Simulation summary

amorphous SiO2 film surface with an areal OH density of 4.1/nm², reaction O-H* + Zr(NMe2)4 → O-Zr(NMe2)3* + HNMe2 (Zr(NMe2)4 = tetrakis(dimethylamido)zirconium) at a full inhibitor layer of (dimethylamino)trimethylsilane (bound by SiMe3(NMe2) + H* → SiC3H9* + C2H7N; 2.8 per nm²), less one molecule per cell,, 1.45 nm² cell, gas at 10 Pa / transition-state theory on HSE06-D3(BJ)//r2SCAN+rVV10 (remark: not checked against measurements; from a constrained structure, not a true saddle; one patch of a glass that a learned potential made; the slab has a lower form; with estimated vibrations) / log₁₀ of the net reaction rate per surface site (s⁻¹) at 150 °C, side reactions ignored: -0.3 / log₁₀ of the net reaction rate per surface site (s⁻¹) at 250 °C, side reactions ignored: -1.3 / log₁₀ of the net reaction rate per surface site (s⁻¹) at 350 °C, side reactions ignored: -1.9
the aqueous reaction H3PO4 + Ga(OH)2(NH2)(H2O) → NH3 + P(O)(OH)2(OGa(OH)2(H2O)), undissociated molecules at 1 mol/L in pure water, no explicit solvent / r2SCAN-D4/SMD//B3LYP-D4 (remark: checked against only a few measurements) / G(products) − G(reactants) at 25 °C: 3.5 kJ mol⁻¹
near-surface H diffusion into the Si-terminated NiSi2(111) slab, 2.0 H atoms/nm², from its most stable site up to 2.58 Å deep to that 2.58 to 5.16 Å deep / r2SCAN+rVV10 on rescaled rev-vdW-DF2 geometries (remark: not checked against measurements) / overall electronic energy barrier (w/o ZPVE): 0.74 eV
interstitial F in a non-crystalline In-Ga-Zn mixed oxide (In:Ga:Zn = 1:3:6 by moles of metal), at a site where it rests at charge -1 as a fluoride ion, with F bonded to In at 2.13 Å, In at 2.21 Å, Fermi level at the conduction band minimum, against ½F2 / DFT-HSE06 (remark: a learned potential made the glass; not checked against measurements; one site in one model) / formation energy in charge state -1: -4.24 eV
CO on the fluorinated β-Ga2O3(010) surface carrying 2.9 terminal and 8.7 bridging F atoms per nm², coverage 0.73 per nm², intact / r2SCAN+rVV10 (remark: not checked against measurements; the surface is metastable, as it has a lower form) / binding energy to the surface (negative if bound): -0.84 eV
the gas-phase reaction WH2Cp2 → WHCp2 + H / a collision-limit estimate on ωB97M(2)//PBE0-D3(BJ) with Lindemann falloff (remark: not checked against measurements) / log10(k_max / s⁻¹) at 300 °C in 100 Pa N2, with k_max an upper bound on the rate constant: -11.9
dissociation of adsorbed CHNH2 into adsorbed NH2 and CH on Ni/Si-terminated NiSi(010) (lattice parameters b < a < c) / rev-vdW-DF2 (remark: this method missed its lab check) / forward activation barrier from the adsorbed reactant: 0.97 eV
Si-Si bond cleavage in SiH(SiH3)2-SiH3 (a cluster model of silicon) by HF in aqueous solution, 3 further explicit waters, etchant at 1 mol/L, direct path with no adduct / ωB97M-V/C-PCM//B3LYP-D4 (remark: this method missed its lab check) / Gibbs free energy barrier at 25 °C (largest rise from the reactants or any preceding minimum): 129.0 kJ mol⁻¹ / log10 of the reaction rate per bond in 1/s from the Eyring equation at 25 °C with 1 M etchant: -9.8
InP (#216), ordered C-for-P substitution (1 per 8 P sites), neutral In8P7C cell of symmetry F-43m, in tension along [111], other stresses relaxed / DFT-r2SCAN / d_min(In–P) at peak stress (neighbor pairs of the unstrained lattice): 2.56 Å / d_max(In–P) at peak stress over pairs that are neighbors at zero strain: 3.04 Å / d_min(In–C) at peak stress (neighbor pairs of the unstrained lattice): 2.25 Å / d_max(In–C) at peak stress over pairs that are neighbors at zero strain: 2.41 Å
otherwise H-terminated Ge(001)-(2×1), reaction NH3(g) → NH2* + H* (dissociative adsorption) at the two atoms of one dimer (bare Ge and bare Ge), 2.56 nm² cell / transition-state theory on HSE06-D3(BJ)//r2SCAN+rVV10 with a ωB97M-V cluster correction (remark: r2SCAN+rVV10 missed its lab check on barriers) / log10 of the reaction rate per free site in s⁻¹ from the gas at 1 Torr and 300 °C: 0.2 / log10 of the reaction rate per free site in s⁻¹ from the gas at 1 Torr and 400 °C: 0.5 / log10 of the reaction rate per free site in s⁻¹ from the gas at 1 Torr and 500 °C: 0.8 / log10 k (s⁻¹) for barrier crossing from the adsorbed state, 300 °C: 0.8 / log10 k (s⁻¹) for barrier crossing from the adsorbed state, 400 °C: 2.5 / log10 k (s⁻¹) for barrier crossing from the adsorbed state, 500 °C: 3.7
dissociation of adsorbed Al(N(CH3)2) into adsorbed Al and adsorbed N(CH3)2 on Al/Rh-terminated RhAl(110) / rev-vdW-DF2 / Al-N separation at the saddle point for the dissociating bond: 2.66 Å / imaginary frequency of the transition state (magnitude, rigid slab): 190 cm⁻¹ / Q_ads^TS (Bader, net): 0.36 e / zero-point energy contribution to the forward activation barrier: -0.04 eV
hexafluoroacetylacetone (enol) adsorbed on bare β-Mo2N(001), coverage 0.69 per nm², intact / r2SCAN+rVV10 (remark: this method missed its lab check; the surface is metastable, as it has a lower form) / binding energy to the surface (negative if bound): -4.15 eV